DFT results

Q: What does optB88-vdW give for the (110) surface plane of rock-salt ZrN (6.5 Å film) (remark: doubtful: it includes the strain energy of another functional's geometry)?
A: The surface energy is 2.98 J m⁻².

Task: estimate the r²SCAN result for the (100) surface plane of KO₃Cl (space group Pnma, orthorhombic) (6.9 Å film) (remark: doubtful: it includes the strain energy of another functional's geometry).
Answer: surface energy 0.12 J m⁻²

Q: What does PBE+D3(BJ) give for the (101̄0) surface plane of ordered Sn₀.₅Si₀.₅C (space group P6₃mc, hexagonal) (14.5 Å film) (remark: doubtful: it includes the strain energy of another functional's geometry)?
A: The surface energy is 1.93 J m⁻².

Q: What does GGA-PBEsol give for the (100) surface plane of CaFe₂P₂ (space group I4/mmm, tetragonal) (5.7 Å film)?
A: The surface energy is 2.11 J m⁻².

Q: What does GGA-PBE give for the (112̄0) surface plane of LiAgH₃ (space group R3c, rhombohedral) (7.5 Å film)?
A: The surface energy is 0.22 J m⁻².

Q: What does GGA-PBEsol give for the (110) surface plane of L21 FeCo₂Si (3.9 Å film)?
A: The surface energy is 2.29 J m⁻².

Task: estimate the MACE-MPA-0 (machine-learned potential) result for the (112̄0) surface plane of delafossite CuInO₂ (space group R3̄m, rhombohedral) (8.4 Å film).
Answer: surface energy 0.84 J m⁻²

Q: What does SevenNet-0 (machine-learned potential) give for the (100) surface plane of PtNi₂Al₃ (space group Cmmm, orthorhombic) (6.2 Å film)?
A: The surface energy is 1.11 J m⁻².

Task: estimate the MACE-MPA-0 (machine-learned potential) result for the (001) surface plane of scheelite-type AgReO₄ (8.7 Å film).
Answer: surface energy 0.25 J m⁻²

Task: estimate the GGA-PBEsol result for the (100) surface plane of TiMoGeSi₃ (space group C2, monoclinic) (8.3 Å film).
Answer: surface energy 1.97 J m⁻²

Q: What does GGA-PBE give for the (101̄0) surface plane of TiFeS₂ (space group P3̄m1, trigonal) (5.8 Å film)?
A: The surface energy is 0.57 J m⁻².

Task: estimate the GGA-PBE result for the (100) surface of TaReSi4 (space group C2/m) (4.0 Å film).
Answer: surface energy 2.06 J m⁻²

Q: What does GGA-PBEsol give for the (101) surface of Zr2Si (space group I4/mcm) (8.2 Å film)?
A: The surface energy is 2.20 J m⁻².

Task: estimate the RPBE result for the (101) surface plane of RhPb₂ (space group I4/mcm, tetragonal) (8.8 Å film) (remark: doubtful: it includes the strain energy of another functional's geometry).
Answer: surface energy 0.38 J m⁻²

Task: estimate the GGA-PBEsol result for the (001) surface plane of aragonite-type SrCO₃ (16.8 Å film).
Answer: surface energy 0.63 J m⁻²

Q: What does PBE+D3 give for the (112̄0) surface plane of In₂S₃ (space group R3̄, rhombohedral) (9.7 Å film) (remark: doubtful: it includes the strain energy of another functional's geometry)?
A: The surface energy is 0.49 J m⁻².

Task: estimate the PET-MAD-S 1.6+D3(BJ) (machine-learned potential) result for the (11-20) surface of KBiS2 (space group R-3m) (12.3 Å film).
Answer: surface energy 0.50 J m⁻²

Task: estimate the PET-OMat-S (machine-learned potential) result for the (100) surface plane of LaNiBN (space group P4/nmm, tetragonal) (3.8 Å film).
Answer: surface energy 1.30 J m⁻²

Task: estimate the GGA-PBEsol result for the (100) surface of Sr2HfSnO6 (space group I4/m) (8.7 Å film) (remark: doubtful: it includes the strain energy of another functional's geometry).
Answer: surface energy 1.35 J m⁻²

Task: estimate the vdW-DF result for the (001) surface plane of Mg₄Sb₂O (space group I4/mmm, tetragonal) (14.4 Å film) (remark: doubtful: it includes the strain energy of another functional's geometry).
Answer: surface energy 0.46 J m⁻²

Task: estimate the RPBE result for the (001) surface plane of osbornite (TiN) (12.7 Å film) (remark: doubtful: it includes the strain energy of another functional's geometry).
Answer: surface energy 0.96 J m⁻²

Q: What does r²SCAN+rVV10 give for the (0001) surface of Au2Ag (space group P-3m1) (21.1 Å film) (remark: doubtful: it includes the strain energy of another functional's geometry)?
A: The surface energy is 1.03 J m⁻².

Q: What does r²SCAN give for the (100) surface plane of LuNi₂B₂C (space group I4/mmm, tetragonal) (3.5 Å film) (remark: doubtful: it includes the strain energy of another functional's geometry)?
A: The surface energy is 2.36 J m⁻².

In the lab, Pd (fcc, Fm-3m) shows a mean surface energy of 2.1 J/m².
Q: What does r²SCAN give for the (001) surface of Pd (space group Fm-3m) (5.9 Å film)?
A: The surface energy is 1.72 J m⁻².